Compound & System & Method & Remark & Reaction energy (to the separated products) [eV] & Reaction energy (to the adsorbed products, before desorption) [eV] \\
\hline
clean GaAs(110) & etch step *AsH2 + *AsH → *As + AsH3(g) (AsH3 forming from AsH2 and a neighbouring AsH; once the site has reacted with 3 HCl), cell area 1.35 nm² & HSE06-D3(BJ)//r²SCAN+rVV10 & not checked against measurements; the initial surface may have a lower form; the product's form varies between like surfaces & 2.23 & 1.16 \\